DFT results

* β-silicon nitride, Au hopping between interstitial positions, 1- charge state: CCSD(T) embedded in RPA+ (remark: this method missed its lab check) migration energy barrier in the [0 0 1] direction 0.14 eV
* bixbyite yttrium oxide, Zn hopping between interstitial positions, 2+ charge state: RPA+ on HSE06's orbitals (remark: this method missed its lab check) ΔE_m for three-dimensional migration 0.73 eV
* polar orthorhombic hafnium oxide, Ti hopping between interstitial positions, 4+ charge state: RPA+ on HSE06's orbitals (remark: this method missed its lab check) migration energy barrier in the [0 0 1] direction 2.61 eV
* LaAlO3 (R-3c), Cl migration by the interstitial mechanism, rhombohedral, charge +1: r2SCAN ΔE_m for 3D migration 1.70 eV
* 3C-silicon carbide, La hopping between interstitial positions, 3+ charge state: HSE06 (remark: this method missed its lab check) ΔE_m for three-dimensional migration 3.28 eV
* BN, Zn migration by the interstitial mechanism, zinc-blende, charge 0: RPA+ on HSE06's orbitals (remark: At the highest saddle the closed shell isn't the lowest electronic state; this method missed its lab check) ΔE_m for three-dimensional migration 4.42 eV
* hexagonal lanthanum oxide, N hopping between interstitial positions, 3- charge state: RPA+ on HSE06's orbitals (remark: this method missed its lab check) migration energy within the (0 0 1) plane 1.50 eV
* α-quartz germanium dioxide, P hopping between interstitial positions, 1- charge state: r2SCAN (remark: In r2SCAN a form with the displaced host atom further from the guest, or the host further rearranged, lies up to 0.3 eV below the lowest compact form) ΔE_m for 3D migration 2.05 eV
* rutile titanium dioxide, Fe hopping between interstitial positions, 3+ charge state, unpaired electrons: 3: RPA+ on HSE06's orbitals (remark: The test that the top is a first-order saddle didn't settle; If the spin changes on the way, to 5 unpaired electrons, the barrier in r2SCAN could be as low as 0.20 eV; In HSE06 the form with 5 unpaired electrons is 0.30 eV lower, and its own barrier is 0.24 eV; this method missed its lab check) migration energy barrier in the [0 0 1] direction 0.69 eV
* ordered zinc blende In0.5Ga0.5As, Br hopping between interstitial positions, 1+ charge state: HSE06 migration barrier within the (0 0 1) plane 1.24 eV
* ordered ferroelectric Hf0.5Zr0.5O2, Fe hopping between interstitial positions, neutral charge state, unpaired electrons: 2: HSE06 (remark: this method missed its lab check) migration energy barrier in the [1 0 0] direction 1.73 eV
* GaN, Cl migration by the interstitial mechanism, wurtzite, charge -1: r2SCAN (remark: this method missed its lab check) migration energy within the (0 0 1) plane 1.16 eV